Calculated properties

crystal  symmetry  case  lab value  theory  remark  εs
Cu2Al2S3Te  C2  biaxially strained by +1.5% in the (100) plane  -  DFT-r2SCAN  -  8.9
Al5P2AsSb2  R3m  -  -  DFT-PBEsol  doubtful  12.2
GaAl3P3As  Pmm2  -  -  r2SCAN+D4  -  10.1
Rb2TeO4  I-42m  -  -  DFT (LDA)  -  4.1
SrCaMo2O8  I-4  -  -  DFT-PBEsol  -  11.2
CuTlGeS4  I-4  keeping the CuInGeS4 lattice  -  DFT-r2SCAN  doubtful  13.3
LaY3Pd4O10  Pm  biaxially strained by -2.4% in the (001) plane  -  DFT-r2SCAN  -  16.1
Zn3Ga2Se6  R3  +1% uniaxial strain along [0001]  -  DFT-r2SCAN  -  9.8
K2MgH3F  Immm  at 6 GPa  -  DFT-r2SCAN  -  5.7
Cs2Na2CdP2  R-3m  -  -  DFT-PBEsol  doubtful  9.3
CsRbLi4F6  Cmmm  -  -  DFT-PBEsol  -  10.1
Cd2Zn4S3Se3  P3m1  -  -  DFT-PBEsol  doubtful  10.4
chalcopyrite AgAlSe2  I-42d  +1% uniaxial strain along [001]  -  DFT-PBEsol  doubtful  9.6
lanthana  Pnma  -  La2O3 (P-3m1): static permittivity = 30 (approximate)  DFT-r2SCAN  -  38.4
lanthanum scandate  P-6m2  -  LaScO3 (Pnma): static permittivity = 30 (298 K)  r2SCAN+D3(BJ)  -  15.8
Sc5Ga3N8  Immm  -  -  DFT-PBEsol  doubtful  137.8